Calculated properties

an O vacancy with added N near the interface of amorphous Al2O3 on amorphous In3GaZn2O8, 0.4 Å into the amorphous Al2O3 from interface 2
functional: HISS
remark: one site in one model; shallow levels aren't counted; includes a wider rearrangement of the stack; a more oxidized form may be more stable
energetically favored charge state with the Fermi level at the top of the valence band of amorphous In3GaZn2O8: 5 e

Si-on-Hf substitutional defect near the amorphous HfO2/amorphous In3GaZn2O8 heterointerface, within a-HfO2, 2.5 Å beyond interface 1, first shell of 8 O
functional: HISS
remark: one site in one model; shallow levels aren't counted
energetically favored charge state with the Fermi level at the top of the valence band of amorphous In3GaZn2O8: 4 e
equilibrium defect charge in the n-type limit, EF = EC of amorphous In3GaZn2O8: 0.00 e